Computed values

With binary-encounter-Bethe (BEB) theory on Hartree-Fock orbitals with an ωB97M-V threshold, we obtain for gaseous HfF4(OH2) (name: aquatetrafluorohafnium) (remark: not checked against measurements; its ionization threshold is unsure; Hartree-Fock's electronic state may differ from DFT's) a total electron-impact ionization cross section at the peak of 8.97 Å² and an electron energy at the peak of the ionisation cross section of 118 eV.
With ωB97M-V/SMD//B3LYP-D4, we obtain for the third transition state in the aqueous cleavage of the Si-N bond of Si(NH2)3-NHBH2 (a cluster model of SiBN) by water (3 further explicit waters, in pure water, associative path; at this point: Si-N breaks and H transfer) a Wiberg bond index of the Si–N bond to the leaving group of 0.15, an IAO partial charge of the central Si of 1.78 e and an intrinsic atomic orbital (IAO) charge of the departing nitrogen of -0.95 e.
Calculations on an O atom (bonded to 2 In and 2 Zn; 3.71 Å from the defect) at interstitial H (charge +1; as a hydroxyl; nearest metals Zn at 2.3 Å, In at 2.6 Å, In at 2.8 Å, In at 2.9 Å and Zn at 3.2 Å) in a-In-Zn-O (cation ratio In:Zn = 1:2) with HSE06 on r2SCAN geometries (remark: such values missed their lab check; a learned potential made the glass) yield a ¹⁷O C_Q of 3.25 MHz.
Calculations on the etch step (*Si)3SiH + MeOH(g) → (*Si)3Si(OCH3) + H2(g) (MeOH replacing H) on H-terminated Si(111) with one H per top-layer Si atom (1.15 nm² surface cell) with transition-state theory on HSE06-D3(BJ)//r2SCAN+rVV10 (remark: r2SCAN+rVV10 missed its lab check on barriers) yield a log10 of the rate per empty site in s⁻¹ for gas-phase reactant at 1 Torr crossing the barrier at 25 °C of -20.1, a log10 of the rate per empty site in s⁻¹ for gas-phase reactant at 1 Torr crossing the barrier at 250 °C of -10.8, a log10 of the rate per empty site in s⁻¹ for gas-phase reactant at 1 Torr crossing the barrier at 600 °C of -5.7, a log10 of the rate constant (s⁻¹) from the adsorbed state at 25 °C of -12.5 and a log10 of the rate constant (s⁻¹) from the adsorbed state at 250 °C of -2.3.
With scalar-relativistic Hartree-Fock, we obtain for a neutral Cr atom interacting with a neutral Ge atom in vacuum (lowest-energy state found, with respect to the isolated atoms) (remark: not checked against measurements) an interatomic potential energy U(r) at r = 1.2 Å of 44.45 eV, an interatomic potential energy U(r) at r = 1.3 Å of 28.99 eV, an interatomic potential energy U(r) at r = 1.4 Å of 19.23 eV, an interatomic potential energy U(r) at r = 1.5 Å of 12.90 eV, an interatomic potential energy U(r) at r = 1.6 Å of 8.690 eV and an interatomic potential energy U(r) at r = 1.8 Å of 3.860 eV.
With harmonic transition-state theory on rev-vdW-DF2, we obtain for the Cu(111)-mediated cleavage SiHOCH(CH₂N(CH₃)₂)(CH₃)_ads → dmap_ads + SiH_ads (dmap: 1-dimethylamino-2-propoxide) (remark: this method missed its lab check on barriers) a log10 of the forward rate constant in s⁻¹ at 200 °C of 0.3, a log10 of the forward rate constant in s⁻¹ at 300 °C of 2.4, a log10 of the forward rate constant in s⁻¹ at 400 °C of 3.9 and a log10 kb (s⁻¹ per site, unit coverages) at 300 °C of 8.8.
With ωB97M-V/SMD//B3LYP-D4, we obtain for the aqueous acid etch step on an oxidized Zr nitride surface (cluster ZrF₃-NHZr(OH)₃, Zr-N bond hydrolyzed with H₃O⁺) (hydrolysis in 1 M etchant with 3 extra explicit solvent waters) (remark: this method missed its lab check; the metal has fewer neighbors than in many solids, so may react far more easily than its film; the metal may hold too few waters; ωB97M-V's barriers on metals are below measured ones; forms with a further bridge, which can be much lower, were left out) a ΔE‡_elec(gas) contribution to ΔG‡ (25 °C) of 42.4 kJ mol⁻¹, a continuum solvation correction ΔΔG_solv to the free-energy barrier at 25 °C of 7.7 kJ mol⁻¹, a ΔZPE‡ at 25 °C of -1.0 kJ mol⁻¹, a thermal enthalpy component of the free energy barrier at 25 °C of -1.3 kJ mol⁻¹ and an entropic contribution (−TΔS‡) to the Gibbs free energy of activation at 25 °C of 4.3 kJ mol⁻¹.
With transition-state theory on HSE06-D3(BJ)//r2SCAN+rVV10, we obtain for the reaction OH* + tBuCOOH → O2CtBu* + H2O (tBuCOOH = pivalic acid) on a-HfO₂ with a surface OH coverage of 6.7 per nm² (A = 1.19 nm², P = 10 Pa) (remark: r2SCAN+rVV10 missed its lab check on sticking probabilities; an upper limit; no saddle was found; one patch of a glass that a learned potential made; other bonds change too; with estimated vibrations) a log10 of the net turnover frequency in s⁻¹ at 150 °C, neglecting competing reactions of 4.4, a log10 of the net turnover frequency in s⁻¹ at 250 °C, neglecting competing reactions of 4.4, a log10 of the net turnover frequency in s⁻¹ at 350 °C, neglecting competing reactions of 4.3 and a log10 of the net turnover frequency in s⁻¹ at 450 °C, neglecting competing reactions of 4.3.
Calculations on interstitial H (charge 0; as H on metal; nearest metals Zn at 1.7 Å, Zn at 2.0 Å, Ga at 2.6 Å, Ga at 3.3 Å and In at 3.3 Å) in non-crystalline In–Ga–Zn oxide with [In]:[Ga]:[Zn] = 1:1:2 with LAK on r2SCAN geometries (remark: not checked against measurements; a learned potential made the glass; the structure isn't a minimum in HSE06; this form is never the stable one in HSE06) yield an rms width of the whole ESR spectrum from In, Ga and H hyperfine coupling of 16.7 mT, a residual In, Ga and H hyperfine-induced ESR width without the dominant nucleus (SD of the full spectrum about its centre) of 10.2 mT and a normalized participation ratio of the spin density (~160-atom cell) of 0.032.
With ωB97X-D3(BJ), we obtain for gaseous Ir(CO)4 (name: tetracarbonyliridium) an Ir Hirshfeld charge of -0.01 e, a sum of the C and O Hirshfeld charges in each carbonyl ligand of 0.00 e, a Hirshfeld spin density on Ir of 0.28 and a ρ_spin per CO ligand (Hirshfeld) of 0.18.
With r²SCAN, we obtain for oxygen-site nitrogen in monoclinic ZrO₂ (charge +4, at a 3-fold site of O, C1 symmetry, local vibrational mode: the 2nd highest of 2, an asymmetric O-N-O stretch) a kinetic energy distribution (KED) fraction for the N atom in the defect of 0.60, a modal KE fraction (O neighbour, 1.37 Å from defect N) of 0.21 and a modal KE fraction (O neighbour, 1.35 Å from defect N) of 0.14.
Calculations on HF₂⁻-mediated Si–N bond breaking in the Si(NHSiH₃)₂F-NHSiH₃ cluster model of silicon nitride in water (1 M etchant, 3 more waters treated explicitly, associative channel) with DLPNO-CCSD(T)/CBS//B3LYP-D4 plus ωB97M-V/SMD solvation (remark: this method missed its lab check; the change with temperature is unreliable; ωB97M-V's Si-N barriers are far below those from measured etch rates) yield a log10 of the reaction rate per bond in 1/s from the Eyring equation at 80 °C with 1 M etchant of 4.9.
With ωB97X-D3(BJ), we obtain for gaseous P(NH2)2⁻ (singlet, anion of: diamidophosphorus) a P–N distance (center to ligand) of 1.784 angstrom and a bond angle ∠(N–P–N) of 104 deg.
With LAK with a full core hole on r2SCAN geometries, we obtain for an O atom (neighbours Zn at 1.93 Å (which has 4 O), Zn at 1.98 Å (4 O), Zn at 2.05 Å (4 O), In at 2.22 Å (6 O); 2.14 Å from the defect) at an O vacancy (charge +2; the missing O was bonded to 3 In and 1 Zn; nearest metals Zn at 1.7 Å, In at 2.6 Å, In at 2.7 Å, In at 2.8 Å and Zn at 3.2 Å) in a-In-Zn-O (cation ratio In:Zn = 1:3) (broadening = 1 eV, energy calibrated to expt. ZnO peak) (remark: such values missed their lab check; a learned potential made the glass; includes a lasting rearrangement of the glass) an O K-edge absorption onset at a cross section of 0.25 Mb of 531.51 eV, a normalized first moment of the O K-edge XAS spectrum over 528–548 eV of 538.65 eV, an O K-edge XANES peak energy (peak 1 of 2) of 534.0 eV and a position of the 2nd of 2 oxygen K-edge absorption peaks of 541.7 eV.
With r2SCAN on HSE06 geometries, we obtain for an oxygen–silicon divacancy in zircon-type HfSiO₄ (charge -3, spin 1/2, about Cs symmetry, nucleus: Si with 4 O at 1.63 Å, 2.93 Å from the atom with the most spin) a local spin population from Voronoi analysis of 0.009 electrons.
Calculations on W on Si's site in GeSi3 (P-4m2) (an ordered alloy, on the 1c site with 4 Si neighbours at a mean 2.36 Å) with HSE (remark: a charge may not be stable; this method missed its lab check) yield a max. stable charge state q of 0.00 e and a lowest stable defect charge state of -1 e.
With LAK on r2SCAN geometries, we obtain for an In atom (bonded to 6 O; 2.76 Å from the defect) at interstitial H (charge -1; as a hydroxyl; nearest metals Zn at 2.3 Å, Ga at 2.3 Å, In at 2.6 Å, In at 2.8 Å and In at 2.8 Å) in low-density amorphous InGaZnO₄ (4.75 g/cm³) (remark: such values missed their lab check, which had only other elements; a learned potential made the glass; it may ionize in a larger cell; metals trap two of the electrons, and in HSE06 such forms are almost never as stable as charge +1; includes a lasting rearrangement of the glass) a quadrupole coupling constant C_Q of ¹¹⁵In of 247 MHz.
Calculations on cubic PtSbSe (P2₁3) (relaxed using the r2SCAN functional) with HSE06 + Boltzmann transport with a constant mean free path (remark: not checked against measurements) yield a Δρ⊥/ρ0 (orbital, averaged over three axes, Bλ = 100 T·nm) of 1.6 %, a Δρ⊥/ρ0 (orbital, averaged over three axes, Bλ = 1000 T·nm) of 49 %, a longitudinal orbital MR ratio [ρ(B) − ρ(0)]/ρ(0) at Bℓ = 100 T nm, three-axis mean of 0.68 % and a longitudinal orbital MR ratio [ρ(B) − ρ(0)]/ρ(0) at Bℓ = 1000 T nm, three-axis mean of 23 %.
With r2SCAN+rVV10//rev-vdW-DF2, we obtain for the reaction ScCl3* + H* → ScCl2* + HCl* on Al/Sc-terminated Al3Sc(111) precovered with 10.3 H per nm² (1.16 nm² cell) (remark: the same calculation in rev-vdW-DF2 missed its lab check on clean surfaces' barriers; the barrier may be far too high, as the path may not begin at the reactant's lowest pose; the layer rearranges into a higher form than its reference, and a lower one may exist; the saddle is mainly another motion than the bond's breaking) an activation energy Ea (reference: reactants adsorbed separately) of 2.63 eV.
With DD-PBE0 on HSE06 geometries, we obtain for C on O's site in α-Al2O3 (R-3c) (charge -1, spin 1/2, about C2 symmetry, nucleus: Al with 5 O at 1.87 to 2.10 Å and 1 C at 1.96 Å, 1.96 Å from the atom with the most spin, mean of 2 alike) an aluminum-27 nuclear quadrupole coupling eQV_zz/h of -11.9 MHz and a local spin population from Voronoi analysis of 0.031 electrons.
With r2SCAN + Boltzmann transport with electron-phonon scattering, we obtain for Nb₂InC MAX phase (P6₃/mmc) (remark: this method missed its lab check) a ρph along the a axis at 295 K of 19.8 μΩ cm, a phonon-limited electrical resistivity along c at 295 K of 39.3 μΩ cm, a phonon-limited electrical resistivity at 295 K from the direction-averaged conductivity of 23.7 μΩ cm and a phonon-limited electron mean free path at 295 K, calculated as ρλ divided by the phonon-limited resistivity of 6.10 nm.
Calculations on rhombohedral Nb₂Be₁₇ intermetallic (R3̄m) (relaxed using the r2SCAN functional) with HSE06 + Boltzmann transport with a constant mean free path (remark: not checked against measurements) yield a Δρ⊥/ρ0 (orbital, averaged over three axes, Bλ = 100 T·nm) of 1.8 %, a Δρ⊥/ρ0 (orbital, averaged over three axes, Bλ = 1000 T·nm) of 44 %, a longitudinal orbital MR ratio [ρ(B) − ρ(0)]/ρ(0) at Bℓ = 100 T nm, three-axis mean of 1.2 % and a longitudinal orbital MR ratio [ρ(B) − ρ(0)]/ρ(0) at Bℓ = 1000 T nm, three-axis mean of 33 %.
Calculations on SiH₂/Ru(101̄1) with optB88-vdW//rev-vdW-DF2 (remark: the same calculation in rev-vdW-DF2 missed its lab check; some starts fell apart, so it may be short-lived) yield a formation energy with SiH₄(g) and H₂(g) as reference states of -2.03 eV.
Calculations on the surface reaction Al(CH₃CH(CH₂)CH₃)F₂(ads) → Al(CH₃CH(CH₂)CH₃)F(ads) + F(ads) on CoAl(110) with Al/Co termination with rev-vdW-DF2 yield a dTS(Al-F), breaking bond of 2.69 angstrom, a rigid-slab imaginary frequency at the first-order saddle point, given as a positive number of 104 cm-1, a q_Bader(ads) at the TS of -0.49 e and a ZPVE correction to the forward barrier height of 0.01 eV.
Calculations on a surface N atom (bonded to 3 Si; 3.7 Å below the adsorbate-free surface's top heavy atom) beside reacted CF3COOH (split into C2F3O2 (on Si) and H (on N)) on amorphous Si₃N₄ with NH₂ and NH surface densities of 4.3 and 4.3 nm⁻², respectively (0.86 nm⁻² coverage) with r2SCAN on r2SCAN+rVV10 geometries (remark: one small patch, and a learned potential made the glass; the surface is metastable, as it has a lower form; other products may be lower) yield a Bader atomic charge q(N) in the electronic ground state of -2.29 e and a Bader charge of N with the core hole (hole charge included) of -1.72 e.
Calculations on the reaction IrF5* → IrF4* + F* on Al/Ir-terminated IrAl(110) with rev-vdW-DF2 (remark: this method puts whole depositions too far uphill) yield a ΔE_rxn (species adsorbed separately) of -1.20 eV.
With r2SCAN+rVV10, we obtain for the reaction Mo(C6H6)2 → C12H11Mo* + H* (by C-H scission) at a full inhibitor layer of (dimethylamino)trimethylsilane (bound by SiMe3(NMe2) → SiC5H14N* + ½ H2; 2.0 per nm²), less one molecule per cell, on pristine Mo(110) (1.54 nm² supercell) (remark: not checked against measurements; a structure isn't fully relaxed) an ETS relative to the separated reactants of -2.97 eV, an inhibitor-induced shift in transition-state energy (inhibited minus uninhibited surface, each at its best site) of 0.38 eV and a reaction energy from the separated reactants to the adsorbed products of -3.64 eV.
With r2SCAN on HSE06 geometries, we obtain for the complex formed by silicon-site carbon and interstitial hydrogen in zinc-blende Si₀.₅Ge₀.₅ (an ordered alloy, charge 0, spin 1/2, about C3v symmetry, nucleus: Ge with 4 Si at 2.40 to 2.41 Å, 3.92 Å from the atom with the most spin, mean of 6 alike) a local spin population from Voronoi analysis of 0.005 electrons.
With ωB97M(2)//PBE0-D3(BJ), we obtain for the gas-phase reaction SbH2(NEt2) → SbH3 + EtN=CHMe (remark: not checked against measurements) a one-step activation enthalpy at 298 K of 265.5 kJ mol⁻¹.
With CCSD(T)//ωB97X-D3(BJ), we obtain for the capture of a free electron by vapor-phase PO₂(OH) with dissociation to PO₂⁻ + OH (remark: not checked against measurements) a thermodynamic threshold (T = 0 K) of 1.14 eV.
Calculations on the reaction CNH2* → CNH* + H* on Ni-terminated δ-Ni2Si(100) (axes b < a < c) with rev-vdW-DF2 (remark: not checked against measurements) yield a ΔE_rxn (species adsorbed separately) of -0.19 eV.
Calculations on Co(tmeda)Cl2 adsorbed on Co/Si-terminated CoSi(100) precovered with 16.6 Si per nm² (1.56 nm² cell, tmeda: tetramethylethylenediamine) with rev-vdW-DF2 (remark: the surface itself rearranges; the layer rearranges into a lower form than its reference; an adsorbed state may be short-lived) yield a total net Bader charge summed over the adsorbate atoms of -0.59 e, a Δφ on adsorption of -0.94 eV and a highest-frequency harmonic mode of the adsorbate of 3072 cm-1.